Simulation summary

hydroxylated α-cristobalite SiO2(101) (single silanols, 4.9 OH/nm²), surface O atom (bonded to H, and to F of the adsorbate; accepting an H bond from O, donating an H bond to O; 1.0 Å above the adsorbate-free surface's top heavy atom) beside reacted F2 (split into F (on Si) and FHO (with OH from the slab, with no bond to the surface)), surface coverage 0.61 nm⁻² by r2SCAN on r2SCAN+rVV10 geometries (remark: other products may be lower) → Bader charge of O (ground state) -0.49 e